formula, symmetry, system, functional, remark, E_f [eV]
lautite (CuAsS), -, "neutral Cu-on-S antisite, relative to the pure elements, supercell of 24 atoms", PET-MAD-S 1.6 (machine-learned potential), -, 2.70
Ga3Al3PSb5, P3m1, "neutral Ga vacancy (site 2 of 3), relative to the pure elements, supercell of 36 atoms", PBEsol, doubtful: it includes the strain energy of another functional's geometry, 1.72
In4PAs2Sb, R3m, "neutral P vacancy, relative to the pure elements, supercell of 32 atoms", rSCAN, doubtful: it includes the strain energy of another functional's geometry, 2.43
RhPt, P4/mmm, "neutral Pt vacancy, 32-atom cell, Rh-rich", PBE, -, 1.39
GeSiN2O, Cm, "neutral O vacancy (next to 2 Si), relative to the pure elements, supercell of 30 atoms", PBEsol, -, 5.71
Ga5PAs4, Cm, "neutral P-on-As antisite (site 4 of 4), 30-atom cell, from the pure elements", LDA, -, -0.13
BeGeAs2, P3m1, "neutral H interstitial, 36-atom cell, from the pure elements", PET-OMat-S (machine-learned potential), -, 0.57
ZrTi3Si8, Cm, "neutral Si-on-Ti antisite (site 1 of 2), relative to the pure elements, supercell of 24 atoms", PBE, doubtful: it includes the strain energy of another functional's geometry, 4.39
Au2InGa2, P6_3/mmc, "neutral Au vacancy, relative to the pure elements, supercell of 30 atoms", r2SCAN+D4, -, 1.46
AlSb, -, "neutral Al-on-Sb antisite in a sheet, 36-atom cell, Al-rich", PET-OMAD-S (machine-learned potential), -, 0.79
In4PAs3, R3m, "neutral As vacancy (site 1 of 3), relative to the pure elements, supercell of 32 atoms", PBEsol, -, 2.33
Sn2Si3C4Ge, Cm, "neutral Ge-on-C antisite (site 3 of 4), relative to the pure elements, supercell of 30 atoms", r²SCAN, -, 0.07